Calculated properties

Calculations on CrB-type LaGa with r2SCAN yield a volume of 28.0 Å³ per atom.
With r2SCAN, we obtain for CsScMo2O8 (cesium scandium molybdate) (space group P-3m1, No. 164) a volume of 19.9 Å³ per atom.